formula; space group; system; theory; remark; result
otherwise clean mixed-dimer GaP(001)-(2×4) surface; -; "reaction PH3(g) + CH3* → PH2* + CH4(g) (exchange with a surface group; the molecule's H atom bonds to the surface group's C atom, and the rest of the molecule stays on the surface) at a surface Ga atom, H bonded to a neighbouring P, A = 2.36 nm² per cell"; rev-vdW-DF2//r2SCAN+rVV10; not checked against measurements; "activation barrier (from the adsorbed state) 1.79 eV; transition-state energy (relative to the separated reactants) 1.24 eV; reverse barrier (from the adsorbed products) 2.11 eV"
dried a-SiO2 substrate with strained Si exposed at the surface and free OH at 1.4 groups/nm²; -; methylsilane adsorbed, supercell area of 1.45 nm²; transition-state theory on optB88-vdW//r2SCAN+rVV10; "not checked against measurements; one patch of a glass that a learned potential made; the slab has a lower form"; "Arrhenius activation energy of molecular desorption (250 °C) 0.44 eV; log10 of the rate constant of molecular desorption in s⁻¹ (150 °C) 9.9; log10 of the rate constant of molecular desorption in s⁻¹ (250 °C) 10.9; log10 of the rate constant of molecular desorption in s⁻¹ (350 °C) 11.6; log10 of the rate constant of molecular desorption in s⁻¹ (450 °C) 12.0"
non-crystalline SiCN hydrogenated to 39 at.% H (cell formula Si36N22C28H54); -; reaction Si-CH3 + HBr → Si-Br + CH4 of one molecule with one Si-CH3 bond, one typical bond, r = 1.86 Å, θ(Si–C–X) = 110°/110°/113°, nearest neighbors of attacked Si: 2 N and 2 C, of leaving C: 3 H and 1 Si; rev-vdW-DF2 on r2SCAN+rVV10 geometries; "not checked against measurements; the glass is a bond-switching model"; energy of the molecule beside the bond before it reacts (relative to the free gas and the empty glass) -0.09 eV
hydroxylated monoclinic ZrO2(-111), with 4.5 bridging OH per nm²; -; "reaction [C6H6N]* + Ru(tmm)(CO)3 → [C6H6N]Ru(tmm)(CO)2* + CO (Ru(tmm)(CO)3 = tricarbonyl(trimethylenemethane)ruthenium) at a full inhibitor layer of aniline (bound by aniline + OH* → C6H6N* + H2O; 2.3 per nm²), less one molecule per cell,, 1.33 nm² cell"; ωB97M-V//r2SCAN+rVV10; "not checked against measurements; an unconfirmed saddle"; "transition-state energy (relative to the separated reactants) 0.94 eV; activation barrier (from the adsorbed state) 2.01 eV"
the gas-phase dissociative ionization e⁻ + ZnCl(NH2) → ZnCl⁺ + NH2 + 2 e⁻; -; -; PBE0-D3(BJ)//ωB97X-D3(BJ); not checked against measurements; thermochemical threshold energy at 0 K 12.33 eV
La atom dissolved interstitially in amorphous SiBCN with 8% H content; -; Fermi level in the centre of the gap; DD-PBE0 on r2SCAN geometries; "not checked against measurements; the glass is a bond-switching model; the guest binds to a flaw of the glass in some cells"; most stable charge state 1 e
hydroxylated (0001) slab of wurtzite ZnO (bridging OH: 5.6 nm⁻²); -; "O atom (in C2H5O; bonded to C, and to Zn of the surface; accepting 2 H bonds from O) of reacted EtOH (split into C2H5O (on Zn) and H (on O)), adsorbed at an areal density of 0.92/nm²"; r2SCAN ΔSCF on r2SCAN+rVV10 geometries; "the slab has an unscreened polarization field; other products may be lower"; final-state (screening) part of the O 1s shift (relative to the substrate's own line) 1.01 eV
gas-phase reaction As(OtBu)3 → As(OH)(OtBu)2 + Me2C=CH2; -; -; PBE0-D3(BJ); not checked against measurements; "activation enthalpy at 298 K (one step) 209.4 kJ/mol; activation entropy at 298 K and 1 bar (one step) 18 J/(mol K)"
Pca2₁ ZrO2 with Lu on 6.25% and Nb on 6.25% of the cation sites; -; fully relaxed, single Zr28Lu2Nb2O64 SQS; PBEsol; not checked against measurements; mean optical permittivity 5.57
diamond cubic Si; Fd-3m; Al on Si's site next to interstitial C, in its lowest form at each charge; DD-r2SCAN; -; "transition level above valence band (0/-1) 0.78 eV; pressure coefficient of the transition level's height above the valence band (0/-1) 2 meV/GPa; pressure coefficient of the transition level's depth below the conduction band (0/-1) -19 meV/GPa"
Cu(111) surface under thermal ALD of Cu with [CuCl]3 and NH3 supplied in turn; -; doses: 10 Pa for 2 s then 100 Pa for 10 s, with 5 s purges; a mean-field microkinetic model on optB88-vdW//rev-vdW-DF2 (worse than guessing on published processes); "this model missed its lab check; growth may be false or begin too cold, as the functionals may put it too far downhill; self-limited growth"; net Cu growth per cycle (400 °C) 0.85 atoms/nm²
CH3CHO(ads) on CoAl(110) with Al/Co termination; -; -; RPBE//rev-vdW-DF2; the same calculation in rev-vdW-DF2 missed its lab check; "adsorption energy (negative if bound) -0.50 eV; formation energy (against CH4(g), H2O(g) and H2(g)) 2.21 eV"
AuCd-type MoPt; -; -; PBEsol; not checked against measurements; "ballistic conductance per area (across the (001) plane) 0.522 ×10¹⁵ S/m²; ballistic conductance per area (across the (100) plane) 0.824 ×10¹⁵ S/m²; ballistic conductance per area (across the (010) plane) 0.866 ×10¹⁵ S/m²; ballistic conductance per area (across the (110) plane) 0.933 ×10¹⁵ S/m²; ballistic conductance per area (across the (101) plane) 0.745 ×10¹⁵ S/m²; ballistic conductance per area (across the (011) plane) 0.842 ×10¹⁵ S/m²"
the gas-phase dissociative electron attachment e⁻ + TaCl5(PMe3) → TaCl4(PMe3)⁻ + Cl; -; -; PBE0-D3(BJ)//ωB97X-D3(BJ); not checked against measurements; thermochemical threshold energy at 0 K 2.01 eV
am-InGaZnO4; -; "O atom (of a hydroxyl; neighbours Zn at 1.99 Å (which has 4 O), Zn at 2.00 Å (4 O), In at 2.32 Å (4 O); H at 0.972 Å; 0.97 Å from the defect) at interstitial H (charge -1; as a hydroxyl; nearest metals Zn at 2.3 Å, Zn at 2.5 Å, Zn at 2.6 Å, In at 2.7 Å and Ga at 3.3 Å)"; HSE06 ΔSCF on r2SCAN geometries; "a learned potential made the glass; it may ionize in a larger cell; metals trap two of the electrons, and in HSE06 such forms are almost never as stable as charge +1; without the cell's charged background, about 0.2 eV higher per unit of positive charge"; core-level O 1s binding-energy shift (relative to its element's mean in the defect-free film) 0.92 eV
surface reaction CCHO_ads → CCO_ads + H_ads on single-crystal Mo(321); -; -; RPBE//rev-vdW-DF2; -; activation barrier from the adsorbed reactant 0.84 eV